Calculated properties

Crystal & System & Functional & Remark & W Bader charge (ground state) [e] & Q$_{Bader}$ of W (final state, incl. core-hole charge) [e] \\
\hline
W(110) surface with a 1/2 ML (2×1) oxygen overlayer in threefold sites & surface W atom (bonded to 2 O, H and 10 W; 1.2 Å below the adsorbate-free surface's top heavy atom) beside the adsorbed product of the step H2O → OH* + H* (H2O dissociates at a bond to H), θ = 0.88 nm⁻² & r²SCAN on r²SCAN+rVV10 geometries & the product may have lower forms & 0.75 & 0.20 \\